DFT results

Crystal  Symmetry  Case  Method  Result
BaCo₂In₉  P6/mmm, No. 191  -  r2SCAN+rVV10  {0001} Wulff area fraction 3.4 %
CaAs2P  P-1  (10-1) surface  r²SCAN  electron work function 4.62 eV
Cu₃Nb₂O₈  P-1, No. 2  (01-1) facet  r2SCAN+rVV10  surface formation energy 0.98 J/m^2
YZr₂In  Cmcm, No. 63  -  r²SCAN  formation enthalpy -0.30 eV per atom
Sr2Pd3As3  Immm  (017) surface  r²SCAN  surface formation energy 0.83 J/m^2
Ti₈N₅  P-4m2, No. 115  neutral Va_N  r²SCAN  change in total cell magnetization due to one vacancy 0.00 μ_B
BaLaAlO₄  P2₁2₁2₁, No. 19  -  HSE06  calculated min. direct gap 6.07 eV
Cu₄Al₃  R-3, No. 148  (11-20) facet  r²SCAN  electron work function 4.50 eV
YFe2B6  Immm  -  r²SCAN  magnetic moment per atom 0.00 μ_B/atom
Sr2Sc2(B2O5)(BO3)2  P-1  -  r²SCAN  shear modulus G 53 GPa; elastic modulus (E) 137 GPa
Ni₄ScSb₃O₁₂  P1, No. 1  -  r2SCAN+U+rVV10  formation enthalpy -1.68 eV per atom
rock-salt zirconium(IV) carbide  -  neutral Va_C  r²SCAN  change in total cell magnetization due to one vacancy 0.00 μ_B